Calculated properties

1. InAl₃Sb₄(010) (space group Cm), film thickness 8.9 Å: PET-OMat-S (machine-learned potential) surface energy σ 0.5 J/m^2
2. WMoSiGe₃(010) (space group Cm), film thickness 4.9 Å: MACE-MPA-0 (machine-learned potential) surface energy σ 1.9 J/m^2
3. SrNiH₆(11-20) (space group R-3m), film thickness 7.0 Å: r2SCAN+rVV10 surface energy σ 0.8 J/m^2
4. Ti6RuCu5 (space group Cmm2), (010) surface, 13.1 Å film: DFT (LDA) (remark: doubtful: it includes the strain energy of another functional's geometry) surface energy σ 2.2 J/m^2
5. CdZn₄O₅(100) (space group I-4), film thickness 11.0 Å: DFT-PBEsol surface energy σ 1.4 J/m^2
6. CoSb2-type RhP₂(100), film thickness 10.6 Å: DFT-HSE06 (remark: doubtful: it includes the strain energy of another functional's geometry) surface energy σ 1.3 J/m^2
7. Sr₅CaO₆(010) (space group C2/m), film thickness 5.4 Å: DFT-PBEsol surface energy σ 1.4 J/m^2
8. CaPtAl₂(11-20) (space group R3m), film thickness 10.8 Å: r2SCAN+SOC (remark: doubtful: it includes the strain energy of another functional's geometry) surface energy σ 1.2 J/m^2
9. RhIr2Te6 (space group C2/m), (100) surface, 10.0 Å film: HISS (remark: doubtful: it includes the strain energy of another functional's geometry) surface energy σ 0.7 J/m^2
10. Y5PdAl4 (space group P4/mmm), (110) surface, 10.0 Å film: DFT-PBEsol surface energy σ 1.2 J/m^2
11. HfMoN₂(100) (space group Pnma), film thickness 8.1 Å: DFT-r2SCAN (remark: doubtful: the cell's symmetry or starting geometry may have kept it from a lower structure) surface energy σ 3.2 J/m^2
12. NbWGe2Si2 (space group C2/m), (100) surface, 16.3 Å film: DFT-PBEsol surface energy σ 2.0 J/m^2
13. K₂Pb₂Ge₂O₇(10-10) (space group P-3), film thickness 15.0 Å: DFT (LDA) (remark: doubtful: it includes the strain energy of another functional's geometry) surface energy σ 0.7 J/m^2
14. Mg₂CdZnSe₄(100) (space group I-42m), film thickness 8.9 Å: DFT-r2SCAN surface energy σ 1.2 J/m^2
15. LuIrSn(10-10) (space group P-62m), film thickness 19.3 Å: r2SCAN+SOC (remark: doubtful: it includes the strain energy of another functional's geometry) surface energy σ 1.6 J/m^2
16. Au₄GeBi₂(110) (space group P2₁/m), film thickness 9.0 Å: DFT-PBEsol surface energy σ 0.4 J/m^2
17. Fe₄Rh₅Cu(101) (space group P4/mmm), film thickness 5.8 Å: DFT-PBEsol surface energy σ 2.6 J/m^2
18. Ti2Al (space group P63/mmc), (10-10) surface, 7.8 Å film: HSE12s (remark: doubtful: it includes the strain energy of another functional's geometry) surface energy σ 2.5 J/m^2
19. Ba4SbBiO (space group I4mm), (100) surface, 5.2 Å film: MACE-MPA-0 (machine-learned potential) surface energy σ 0.3 J/m^2
20. BaTeSe(010) (space group Imm2), film thickness 11.0 Å: DFT-r2SCAN surface energy σ 0.4 J/m^2
21. Ba5Se4Te (space group Immm), (100) surface, 4.7 Å film: r2SCAN+D3(BJ)-ATM (remark: doubtful: it includes the strain energy of another functional's geometry) surface energy σ 0.6 J/m^2
22. HfCoSi(001) (space group Pnma), film thickness 14.0 Å: BEEF-vdW (remark: doubtful: it includes the strain energy of another functional's geometry) surface energy σ 2.8 J/m^2
23. Rb2CoF4 (space group I4/mmm), (001) surface, 20.5 Å film: BLYP (remark: doubtful: it includes the strain energy of another functional's geometry) surface energy σ 0.1 J/m^2
24. La₃ScO₆(010) (space group Amm2), film thickness 14.0 Å: DFT-r2SCAN (remark: doubtful: the cell's symmetry or starting geometry may have kept it from a lower structure) surface energy σ 1.6 J/m^2